First-principles data

OH-terminated amorphous SiO2 (4.1 OH nm⁻²), reaction O-H* + WF6 → O-WF5* + HF, surface cell area 1.45 nm², p = 10 Pa; transition-state theory on r²SCAN+rVV10 (remark: this method missed its lab check on sticking probabilities; one patch of a glass that a learned potential made; the slab has a lower form); Arrhenius activation energy for reaction from the adsorbed state (250 °C) 0.43 eV; log10(ν / s⁻¹) of the reaction out of the adsorbed state at 250 °C 10.6; base-10 logarithm of the unimolecular rate constant from the adsorbed state in s⁻¹ at 250 °C 6.4; lg(k_rev/s⁻¹), T = 250 °C 12.0; log10 of the reactive sticking probability at 250 °C -4.8
non-crystalline Si3N4 with 4.3 surface NH2 and 4.3 surface NH per square nanometer, reaction N-H* + EtI → N-C2H5* + HI (EtI = iodoethane), surface cell area 1.16 nm², p = 10 Pa; transition-state theory on optB88-vdW//r²SCAN+rVV10 (remark: r2SCAN+rVV10 missed its lab check on sticking probabilities; its edge-sharing tetrahedra may be unusually reactive; one patch of a glass that a learned potential made; the slab has a lower form); Arrhenius activation energy for reaction from the adsorbed state (250 °C) 1.18 eV; base-10 logarithm of the unimolecular rate constant from the adsorbed state in s⁻¹ at 250 °C 1.4; log10 of the reactive sticking probability at 250 °C -9.8